DFT results

compound  symmetry  system  functional  remark  heat of formation [eV per atom]  expt.
potassium cadmium tin sulfide K2CdSnS4  C2  -  PET-OMAD-S+D3(BJ) (machine-learned potential)  -  -1.0  -
SrLaSbS  R3m  -  SevenNet-0 (machine-learned potential)  -  -1.6  -
Ni5SiP  P4/mmm  -  r2SCAN  -  -0.5  -
Ta4SnC2As  P-6m2  -  PBEsol  -  -0.6  -
trimanganese silicide  Pm-3m  -  AM05  doubtful: it includes the strain energy of another functional's geometry  -0.2  Mn3Si (Fm-3m): formation enthalpy = -25.6 kcal/mol (298 K)
intermetallic PdIn2  I4/mcm  -  mBEEF  -  -0.5  -
ZrVSe2Te2  P2/m  -  HSE06  doubtful: it includes the strain energy of another functional's geometry  -1.0  -
Ag3BiTe4  C2/m  -  LDA  doubtful: it includes the strain energy of another functional's geometry  0.0  -
ordered Sn0.5Ge0.125Si0.375  R3m  -  optB88-vdW  -  0.2  -
lanthanum copper nickel antimonide La2CuNiSb2  P-6m2  -  PBEsol  -  -0.8  -
vanadium niobium nitride VNb5N6  R32  -  HSE06  doubtful: it includes the strain energy of another functional's geometry  -1.3  -
InGa5PSb5  Pmm2  -  r2SCAN  -  -0.2  -
La4BiAsSb2  P2/m  -  r2SCAN  -  -1.5  -
aluminum scandium indium nitride AlScInN3  P2/m  -  PBEsol  -  -0.9  -
rubidium strontium tin selenide Rb2SrSn2Se4  C2/m  -  r2SCAN  -  -1.2  -
magnesium lanthanum oxide MgLa2O4  Imma  -  PBEsol  -  -3.1  -
In2PtAg  P4/mmm  -  LDA  doubtful: it includes the strain energy of another functional's geometry  -0.2  -
ordered Na0.5Li0.5CaAs0.5P0.5  Pm  m/n superlattice, m = 2, n = 2  PET-OMat-S (machine-learned potential)  -  -0.9  -
tantalum gallium carbide Ta3GaC  Cmcm  -  vdW-DF  doubtful: it includes the strain energy of another functional's geometry  -0.4  -
ordered Nb0.5Ta1.5Si  Fmm2  -  r2SCAN+SOC  -  -0.6  -
Ag2HgSiSeTe3  Cm  -  r2SCAN  -  -0.2  -
SrAl2GaGe  Imm2  -  r2SCAN-L  doubtful: it includes the strain energy of another functional's geometry  -0.3  -
hafnium tantalum niobium nitride HfTa2Nb3N6  P-6m2  -  r2SCAN+SOC  -  -1.4  -
Sr2AsCl  R-3m  -  r2SCAN  -  -2.0  -